First-principles data

Crystal; Case; Theory; Remark; ΔE_rxn per atom removed (overall reaction) [eV]
surface-fluorinated monoclinic HfO2(-111) (F coverage: 18.3 atoms/nm²); "reaction Hf* + 4 F* + HCl(g) → Hf vacancy + HfF3Cl(g) + HF(g) at a top Hf atom (originally bonded to 6 F; already out on the surface, 6.3 Å from its lattice site), in a rebuilt form of the surface, 1.31 nm² cell"; ωB97M-V//r2SCAN+rVV10; "r2SCAN+rVV10 missed its lab check on which materials etch; the surface has many rebuilt forms, and lower ones may exist; the surface is metastable, as it has a lower form"; 2.77
(-111) face of β-ZrF4; reaction Zr* + 4 F* + 4 CH3OH(g) → Zr vacancy + Zr(OCH3)4(g) + 4 HF(g) at a top Zr atom (originally bonded to 6 F), 1.80 nm² cell; rev-vdW-DF2//r2SCAN+rVV10; r2SCAN+rVV10 missed its lab check on which materials etch; 3.84